| Formula | Space group | System | Theory | Remark | Result |
|---|---|---|---|---|---|
| tetragonal Fe2PtNi | P4/mmm | - | PET-OMat-S (machine-learned potential) | - | V/N 12.6 Å^3/atom |
| tetragonal Ru2IrNi | I4/mmm | - | MACE-MPA-0 (machine-learned potential) | - | G_Hill 168.6 GPa; VRH Young's modulus 429.0 GPa; C11 474.5 GPa; C12 220.7 GPa; C13 234.6 GPa; C33 494.9 GPa |
| tetragonal SnPbGeSi | P-4m2 | 2/2 superlattice | GGA-PBEsol | - | V/N 29.0 Å^3/atom |
| monoclinic NbCr2RuCN | Pm | 2/2 superlattice | GGA-PBE | doubtful: a missing or small moment may come from starting with too little spin, or none | ΔH_f -0.10 eV atom⁻¹ |
| rhombohedral ordered Al0.5In0.5P0.5As0.5 | R3m | - | GGA-PBE | - | V/N 24.9 Å^3/atom |
| TaSTe | - | sheet, two layers, parallel, S over S | GGA-PBEsol | - | density of states within about 0.2 eV of the Fermi energy 0.709 states/eV per atom |
| orthorhombic NbSiCSn | Pmn21 | - | GGA-PBEsol | - | calculated density 6.779 g/cm^3; mean NN distance 2.198 Å; lattice constant a 3.127 Å; unit-cell parameter b 9.115 Å; unit-cell parameter c 4.326 Å; average distance from Nb to its 8 nearest neighbors 2.963 Å |
| PbHgTe2 | - | two-dimensional structure | r²SCAN+rVV10 | - | electron affinity χ 4.71 eV |
| trigonal Ta3Ti3BSi2 | P31m | 2/2 superlattice | GGA-PBE | - | ΔH_f -0.59 eV atom⁻¹ |
| monoclinic PdPtGe2 | P21/c | 2/2 superlattice | optB88-vdW | - | V/N 17.2 Å^3/atom |
| orthorhombic SbAsS2I2 | Pmc21 | 2/2 superlattice | rev-vdW-DF2 | - | V/N 28.5 Å^3/atom |
| MoSe2 | - | sheet | HSE | - | electron affinity χ 3.60 eV |
| monoclinic ZrWSn2Se4S4 | C2/m | 1/1 superlattice | r²SCAN | - | calculated density 5.222 g/cm^3; mean NN distance 2.539 Å; lattice constant a 12.91 Å; unit-cell parameter b 7.763 Å; unit-cell parameter c 7.237 Å; conventional unit-cell parameter β 123.0 ° |
| orthorhombic PdNiGe2 | Pmn21 | - | GGA-PBEsol | - | computed bandgap energy 0.00 eV |
| BiSb | P2/m | 3 + 3 superlattice | GGA-PBE | doubtful: differences from other cells or methods may come from unequal k-meshes, smearings or other settings | density of states within about 0.4 eV of the Fermi energy 0.208 states/eV per atom |
| Ge2SbBiSe5 | - | two-dimensional structure | HSE | - | computed lowest direct bandgap 1.087 eV |
| trigonal ordered Al0.5Ga0.5As | P3m1 | 4/4 superlattice | GLLB-SC | - | effective mass of electrons 0.16 m0 |
| Al2SeS | - | sheet, two layers, turned 180°, Se over S | HSEsol | - | computed bandgap energy 2.48 eV |
| orthorhombic Fe2PtPd | Pmmm | - | GGA-PBEsol | - | density of states within about 0.4 eV of the Fermi energy 0.729 states/eV per atom; spin polarization ratio near the Fermi energy -46.92 %; maximum atom-resolved spin moment 2.937 Bohr magnetons |
| cadmium(II) chloride | - | two-dimensional structure, 180°-twisted bilayer with Cl directly above non-interfacial Cl | HSE03 | - | computed bandgap energy 4.93 eV |
| trigonal AgGaSTe | P3m1 | - | PET-OMat-S (machine-learned potential) | - | ΔH_f -0.14 eV atom⁻¹ |
| monoclinic PtRuNi2Ge4 | Pm | - | r²SCAN | doubtful: it includes the strain energy of another functional's geometry | ΔH_f -0.32 eV atom⁻¹ |
| tetragonal ordered PbTe0.25S0.25Se0.5 | P4mm | 1/1 superlattice | GGA-PBE | doubtful: it includes the strain energy of another functional's geometry | ΔH_f -0.47 eV atom⁻¹ |
| hexagonal SrLaGe4 | P6/mmm | 1/1 superlattice | GGA-PBE | - | computed bandgap energy 0.00 eV |